DFT (r2SCAN) predicts that Ag3CuBr8 [R-3m, rhombohedral] (pressurized to 4 GPa) has a length of lattice vector a of 9.185 Å, a cell length c of 11.66 Å, a density ρ of 6.003 g/cm^3, an average nearest-neighbor distance of 2.542 Å, a shortest Br–neighbor distance in the first coordination shell of 2.470 Å and a maximum first-shell bond length around bromine of 2.665 Å.